DFT results

We ran GLLB-SC on trigonal Zn₂BeSe₃ in P3m1, No. 156 and found that its calculated band gap is 3.1 eV.

When tetragonal HfSb₂ in P4/nmm, No. 129 (+6.75% shear strain between [110] and [001]) is calculated with optB88-vdW, the density of states within about 0.2 eV of the Fermi level is 0.346 states/eV per atom, the energy relative to the unstrained cell is 9.305 meV/atom and the shear stress is 1.884 GPa.